Relaxed structures from a DFT study of Mg at the coincidence interface of Rh(111) with Si-terminated 3C-SiC(111)

They can include metastable forms and reference structures, such as a clean host or a free molecule. Learned potentials proposed many of the starting structures, and made any amorphous part.

A slab (C36MgRh83Si36, net moment 8.6 μB), relaxed in r2SCAN with the first 30 atoms held:
156
Lattice="8.0618 4.6545 0 -8.0618 4.6545 0 0 0 36.14" pbc="T T F"
Si -5.377 3.107 14.035
Si -0.003 3.106 14.035
Si 5.372 3.107 14.035
Si -2.696 4.651 14.035
Si 2.679 4.651 14.035
Si 8.054 4.651 14.035
Si -5.374 6.2 14.035
Si 0 6.201 14.035
Si 5.375 6.201 14.035
C -4.483 4.653 14.525
C 0.892 4.653 14.525
C 6.267 4.653 14.525
C 0.892 1.55 14.658
C -1.795 3.102 14.677
C 3.579 3.101 14.677
C -1.795 6.204 14.658
C 3.579 6.204 14.658
C 0.892 7.756 14.677
Rh -3.145 2.312 16.517
Rh -0.436 2.327 16.517
Rh 2.23 2.311 16.517
Rh -7.179 4.664 16.517
Rh -1.804 4.665 16.517
Rh 3.57 4.665 16.517
Rh -3.123 6.982 16.517
Rh -0.457 6.966 16.517
Rh 2.251 6.982 16.517
Rh -4.483 4.653 16.585
Rh 0.892 4.653 16.585
Rh 6.267 4.653 16.585
Si 2.683 1.551 6.496
Si -0.004 3.101 6.496
Si 5.371 3.101 6.496
Si -2.69 4.653 6.496
Si 2.685 4.653 6.496
Si 8.059 4.653 6.496
Si -0.004 6.205 6.496
Si 5.371 6.205 6.496
Si 2.683 7.755 6.496
C 0.892 1.55 7.093
C -1.795 3.101 7.094
C 3.58 3.101 7.094
C -4.482 4.653 7.089
C 0.892 4.653 7.089
C 6.267 4.653 7.089
C -1.795 6.204 7.093
C 3.58 6.204 7.093
C 0.892 7.756 7.094
Si 0.892 1.55 9.001
Si -1.795 3.101 9.002
Si 3.58 3.101 9.002
Si -4.482 4.653 8.996
Si 0.892 4.653 8.996
Si 6.267 4.653 8.996
Si -1.795 6.204 9.001
Si 3.58 6.204 9.001
Si 0.892 7.756 9.002
C -0.9 1.547 9.61
C -3.588 3.104 9.61
C 1.786 3.104 9.61
C -6.271 4.653 9.61
C -0.896 4.653 9.61
C 4.478 4.653 9.61
C -3.588 6.202 9.61
C 1.787 6.202 9.61
C -0.901 7.758 9.61
Si -0.9 1.547 11.513
Si -3.588 3.103 11.512
Si 1.787 3.103 11.513
Si -6.271 4.653 11.512
Si -0.896 4.653 11.513
Si 4.478 4.653 11.513
Si -3.588 6.202 11.513
Si 1.787 6.202 11.513
Si -0.901 7.758 11.512
C -2.695 1.56 12.121
C 2.679 1.56 12.121
C -0.01 3.092 12.121
C -8.054 4.652 12.121
C -2.679 4.652 12.121
C 2.695 4.652 12.121
C -0.008 6.214 12.121
C -2.697 7.747 12.121
C 2.677 7.746 12.121
Rh -1.798 1.566 18.736
Rh 0.893 1.552 18.67
Rh -5.834 3.87 18.736
Rh -3.123 3.875 18.738
Rh -0.46 3.87 18.735
Rh 2.25 3.877 18.737
Rh 4.916 3.87 18.735
Rh -4.485 6.221 18.735
Rh -1.794 6.206 18.67
Rh 0.89 6.219 18.735
Rh 3.58 6.206 18.669
Rh -0.438 8.529 18.737
Rh -0.448 0.778 20.899
Rh -4.478 3.104 20.899
Rh -1.789 3.104 20.939
Rh 0.896 3.104 20.899
Rh 3.582 3.107 20.928
Rh -5.824 5.433 20.906
Rh -3.134 5.432 20.898
Rh -0.45 5.433 20.904
Rh 2.24 5.437 20.908
Rh 4.924 5.433 20.904
Rh -1.795 7.756 20.909
Rh 0.895 7.761 20.928
Rh -3.141 2.333 23.108
Rh -0.454 2.333 23.097
Rh 2.238 2.33 23.108
Rh -7.162 4.661 23.109
Rh -4.479 4.66 23.111
Rh -1.792 4.663 23.108
Rh 0.896 4.654 23.111
Rh 3.587 4.655 23.108
Rh 6.274 4.662 23.111
Rh -3.126 6.988 23.095
Rh -0.444 6.988 23.108
Rh 2.241 6.975 23.095
Rh -1.791 1.557 25.319
Rh 0.888 1.563 25.296
Rh -5.82 3.874 25.3
Rh -3.147 3.891 25.324
Rh -0.448 3.886 25.318
Rh 2.24 3.871 25.324
Rh 4.93 3.886 25.319
Rh -4.466 6.216 25.299
Rh -1.787 6.213 25.313
Rh 0.898 6.209 25.319
Rh 3.585 6.209 25.312
Rh -0.436 8.545 25.324
Rh -0.441 0.785 27.5
Rh -4.478 3.11 27.501
Rh -1.791 3.112 27.491
Rh 0.898 3.107 27.501
Rh 3.586 3.108 27.502
Mg -5.819 5.437 27.512
Rh -3.133 5.439 27.5
Rh -0.445 5.437 27.491
Rh 2.244 5.434 27.49
Rh 4.929 5.439 27.491
Rh -1.786 7.765 27.491
Rh 0.9 7.765 27.502
Rh -3.132 2.329 29.642
Rh -0.435 2.328 29.639
Rh -1.787 4.664 29.641
Rh 0.897 4.664 29.642
Rh 3.587 4.664 29.642
Rh 6.27 4.662 29.642
Rh -3.141 6.982 29.64
Rh -0.447 6.984 29.643
Rh 2.243 6.999 29.638
Rh 2.241 2.337 29.662
Rh -7.17 4.659 29.661
Rh -4.473 4.66 29.66

A slab (C36MgRh84Si36, net moment 8 μB), relaxed in r2SCAN with the first 30 atoms held:
157
Lattice="8.0618 4.6545 0 -8.0618 4.6545 0 0 0 36.14" pbc="T T F"
Si -5.377 3.107 14.035
Si -0.003 3.106 14.035
Si 5.372 3.107 14.035
Si -2.696 4.651 14.035
Si 2.679 4.651 14.035
Si 8.054 4.651 14.035
Si -5.374 6.2 14.035
Si 0 6.201 14.035
Si 5.375 6.201 14.035
C -4.483 4.653 14.525
C 0.892 4.653 14.525
C 6.267 4.653 14.525
C 0.892 1.55 14.658
C -1.795 3.102 14.677
C 3.579 3.101 14.677
C -1.795 6.204 14.658
C 3.579 6.204 14.658
C 0.892 7.756 14.677
Rh -3.145 2.312 16.517
Rh -0.436 2.327 16.517
Rh 2.23 2.311 16.517
Rh -7.179 4.664 16.517
Rh -1.804 4.665 16.517
Rh 3.57 4.665 16.517
Rh -3.123 6.982 16.517
Rh -0.457 6.966 16.517
Rh 2.251 6.982 16.517
Rh -4.483 4.653 16.585
Rh 0.892 4.653 16.585
Rh 6.267 4.653 16.585
Mg 0.879 1.572 4.462
Si 0.039 0.028 6.381
Si 2.636 1.53 6.381
Si 0.013 3.07 6.391
Si -2.689 1.569 6.495
Si -5.385 3.112 6.508
Si -2.709 4.626 6.505
Si 2.667 4.66 6.495
Si 0.029 6.207 6.504
Si 5.365 3.111 6.823
C -1.787 3.103 7.093
C 3.573 3.094 7.061
C 0.886 4.646 7.088
C -4.487 4.659 7.088
C 6.276 4.655 7.056
C -1.795 6.204 7.057
C 3.579 6.205 7.079
C 0.889 7.763 7.093
C 0.892 1.55 7.17
Si 0.894 1.546 8.994
Si -1.795 3.098 8.988
Si 3.567 3.099 9.014
Si -4.491 4.65 8.985
Si 0.895 4.651 8.982
Si 6.275 4.662 9.009
Si -1.792 6.199 9.025
Si 3.577 6.208 8.999
Si 0.899 7.762 8.991
C -0.903 1.55 9.618
C -3.588 3.104 9.608
C 1.785 3.107 9.618
C -6.269 4.65 9.623
C -0.895 4.65 9.604
C 4.478 4.654 9.608
C -3.589 6.2 9.609
C 1.786 6.202 9.608
C -0.898 7.758 9.609
Si -0.904 1.547 11.513
Si -3.59 3.102 11.509
Si 1.789 3.106 11.513
Si -6.269 4.65 11.512
Si -0.897 4.653 11.511
Si 4.477 4.655 11.514
Si -3.59 6.2 11.515
Si 1.789 6.202 11.509
Si -0.899 7.759 11.515
C -2.697 1.561 12.125
C 2.679 1.56 12.124
C -0.01 3.092 12.119
C -8.054 4.652 12.123
C -2.68 4.651 12.12
C 2.695 4.653 12.125
C -0.008 6.214 12.121
C -2.697 7.747 12.12
C 2.678 7.745 12.126
Rh 0.89 1.548 18.67
Rh -1.8 1.562 18.736
Rh -5.837 3.867 18.735
Rh -3.127 3.872 18.736
Rh -0.462 3.867 18.735
Rh 2.248 3.872 18.736
Rh 4.912 3.867 18.735
Rh -4.488 6.217 18.736
Rh -1.797 6.203 18.67
Rh 0.887 6.217 18.736
Rh 3.577 6.203 18.67
Rh -0.44 8.526 18.736
Rh -0.454 0.773 20.903
Rh -4.485 3.098 20.903
Rh -1.798 3.1 20.933
Rh 0.889 3.098 20.903
Rh 3.577 3.099 20.933
Rh -5.831 5.427 20.903
Rh -3.141 5.427 20.903
Rh -0.456 5.427 20.903
Rh 2.233 5.427 20.902
Rh 4.918 5.427 20.903
Rh -1.798 7.752 20.903
Rh 0.889 7.754 20.933
Rh -3.144 2.324 23.106
Rh -0.455 2.321 23.107
Rh 2.23 2.324 23.106
Rh -7.172 4.652 23.107
Rh -4.486 4.65 23.109
Rh -1.797 4.652 23.107
Rh 0.889 4.65 23.109
Rh 3.577 4.652 23.107
Rh 6.263 4.65 23.109
Rh -3.142 6.975 23.107
Rh -0.457 6.978 23.106
Rh 2.233 6.975 23.107
Rh -1.8 1.546 25.314
Rh 0.888 1.547 25.308
Rh -5.831 3.875 25.314
Rh -3.144 3.874 25.314
Rh -0.456 3.874 25.314
Rh 2.23 3.874 25.314
Rh 4.918 3.875 25.314
Rh -4.487 6.2 25.314
Rh -1.8 6.201 25.308
Rh 0.888 6.2 25.314
Rh 3.575 6.201 25.308
Rh -0.457 8.528 25.314
Rh -0.454 0.772 27.491
Rh -4.487 3.098 27.492
Rh -1.799 3.099 27.492
Rh 0.888 3.098 27.492
Rh 3.575 3.099 27.492
Rh -5.83 5.427 27.491
Rh -3.142 5.426 27.491
Rh -0.456 5.427 27.491
Rh 2.233 5.426 27.491
Rh 4.918 5.427 27.491
Rh -1.8 7.752 27.492
Rh 0.888 7.753 27.492
Rh -3.147 2.32 29.645
Rh -0.457 2.321 29.645
Rh 2.228 2.32 29.645
Rh -7.177 4.65 29.645
Rh -4.489 4.649 29.644
Rh -1.802 4.65 29.645
Rh 0.886 4.649 29.644
Rh 3.572 4.65 29.645
Rh 6.26 4.649 29.644
Rh -3.144 6.975 29.645
Rh -0.459 6.975 29.645
Rh 2.23 6.975 29.645

A slab (C36MgRh84Si36, net moment 8.1 μB), relaxed in r2SCAN with the first 30 atoms held:
157
Lattice="8.0618 4.6545 0 -8.0618 4.6545 0 0 0 36.14" pbc="T T F"
Si -5.377 3.107 14.035
Si -0.003 3.106 14.035
Si 5.372 3.107 14.035
Si -2.696 4.651 14.035
Si 2.679 4.651 14.035
Si 8.054 4.651 14.035
Si -5.374 6.2 14.035
Si 0 6.201 14.035
Si 5.375 6.201 14.035
C -4.483 4.653 14.525
C 0.892 4.653 14.525
C 6.267 4.653 14.525
C 0.892 1.55 14.658
C -1.795 3.102 14.677
C 3.579 3.101 14.677
C -1.795 6.204 14.658
C 3.579 6.204 14.658
C 0.892 7.756 14.677
Rh -3.145 2.312 16.517
Rh -0.436 2.327 16.517
Rh 2.23 2.311 16.517
Rh -7.179 4.664 16.517
Rh -1.804 4.665 16.517
Rh 3.57 4.665 16.517
Rh -3.123 6.982 16.517
Rh -0.457 6.966 16.517
Rh 2.251 6.982 16.517
Rh -4.483 4.653 16.585
Rh 0.892 4.653 16.585
Rh 6.267 4.653 16.585
Mg -6.305 4.656 4.386
Si -5.398 3.129 6.364
Si -8.054 4.652 6.379
Si -5.397 6.177 6.365
Si 0.003 3.055 6.516
Si -2.72 4.652 6.526
Si 5.387 6.196 6.492
Si 0.003 6.25 6.515
Si -2.674 7.763 6.492
Si 2.693 4.653 6.82
C 3.578 3.094 7.049
C 3.578 6.211 7.048
C 0.895 1.542 7.129
C -1.795 3.102 7.087
C -4.488 4.653 7.12
C 0.89 4.652 7.051
C 6.274 4.653 7.077
C -1.795 6.203 7.087
C 0.895 7.762 7.129
Si 0.892 1.539 8.991
Si -1.795 3.093 9
Si 3.58 3.092 9.011
Si -4.494 4.653 8.98
Si 0.89 4.652 9.024
Si 6.276 4.653 8.981
Si -1.796 6.212 8.999
Si 3.58 6.213 9.01
Si 0.892 7.765 8.991
C -0.902 1.546 9.614
C -3.588 3.105 9.608
C 1.786 3.101 9.615
C -6.271 4.653 9.623
C -0.9 4.653 9.602
C 4.48 4.653 9.604
C -3.588 6.2 9.608
C 1.786 6.203 9.615
C -0.902 7.759 9.614
Si -0.902 1.545 11.511
Si -3.589 3.1 11.511
Si 1.787 3.103 11.517
Si -6.272 4.653 11.511
Si -0.896 4.653 11.514
Si 4.479 4.653 11.511
Si -3.589 6.205 11.512
Si 1.788 6.202 11.516
Si -0.903 7.76 11.511
C -2.696 1.56 12.123
C 2.679 1.56 12.124
C -0.011 3.092 12.121
C -8.055 4.651 12.124
C -2.681 4.651 12.116
C 2.696 4.652 12.124
C -0.009 6.214 12.121
C -2.698 7.747 12.123
C 2.678 7.746 12.124
Rh 0.89 1.548 18.67
Rh -1.801 1.562 18.736
Rh -5.837 3.867 18.735
Rh -3.127 3.872 18.736
Rh -0.463 3.867 18.735
Rh 2.247 3.872 18.736
Rh 4.912 3.867 18.735
Rh -4.488 6.217 18.736
Rh -1.797 6.203 18.67
Rh 0.886 6.217 18.736
Rh 3.577 6.203 18.67
Rh -0.44 8.526 18.736
Rh -0.455 0.773 20.903
Rh -4.486 3.097 20.903
Rh -1.798 3.099 20.933
Rh 0.888 3.097 20.903
Rh 3.576 3.099 20.933
Rh -5.832 5.427 20.903
Rh -3.142 5.427 20.903
Rh -0.457 5.426 20.904
Rh 2.233 5.427 20.903
Rh 4.917 5.426 20.904
Rh -1.799 7.752 20.903
Rh 0.889 7.754 20.933
Rh -3.145 2.323 23.107
Rh -0.455 2.321 23.107
Rh 2.229 2.323 23.106
Rh 0.888 4.65 23.11
Rh -7.172 4.652 23.107
Rh -4.487 4.65 23.11
Rh -1.798 4.651 23.107
Rh 3.577 4.652 23.107
Rh 6.262 4.65 23.11
Rh -3.143 6.975 23.107
Rh -0.458 6.978 23.107
Rh 2.232 6.975 23.107
Rh -1.801 1.545 25.314
Rh 0.886 1.546 25.309
Rh -5.832 3.874 25.314
Rh -3.146 3.873 25.314
Rh -0.457 3.874 25.314
Rh 2.229 3.873 25.314
Rh 4.917 3.874 25.314
Rh -4.488 6.2 25.314
Rh -1.801 6.201 25.309
Rh 0.887 6.2 25.314
Rh 3.574 6.201 25.309
Rh -0.458 8.528 25.314
Rh -0.455 0.771 27.491
Rh -4.488 3.097 27.492
Rh -1.8 3.098 27.492
Rh 0.886 3.097 27.492
Rh 3.574 3.098 27.493
Rh -5.832 5.426 27.492
Rh -3.143 5.426 27.491
Rh -0.457 5.426 27.492
Rh 2.232 5.425 27.491
Rh 4.917 5.426 27.492
Rh -1.801 7.752 27.492
Rh 0.887 7.752 27.492
Rh -3.148 2.32 29.645
Rh -0.458 2.32 29.645
Rh 2.227 2.32 29.645
Rh -7.178 4.649 29.645
Rh -4.49 4.648 29.645
Rh -1.804 4.649 29.645
Rh 0.884 4.648 29.645
Rh 3.571 4.649 29.645
Rh 6.259 4.648 29.645
Rh -3.145 6.975 29.645
Rh -0.46 6.974 29.645
Rh 2.229 6.975 29.645
